compound & space group & case & method & remark & hole mass (harmonic mean over directions) [m_e] \\
\hline
orthorhombic lanthanum gold copper selenide La2AuCuSe4 & Pma2, #28 & -3.6% biaxial strain in the (001) plane & PBEsol & doubtful: differences from other cells or methods may come from unequal k-meshes, smearings or other settings & 0.721 \\